Formula, Symmetry, Case, Theory, Remark, Isotropic ¹¹⁹Sn hyperfine coupling constant A_iso [MHz], A_dip(¹¹⁹Sn) (A∥ = A_iso + 2A_dip) [MHz]
rutile tin dioxide, No. 136, "N_O defect, charge +2, spin 1/2, about C1 symmetry, nucleus: Sn with 6 O at 2.01 to 2.20 Å, 2.93 Å from the atom with the most spin", DD-PBE0 on HSE06 geometries, this charge is never the stable one; the isotropic part lacks core polarization, -194, -17.7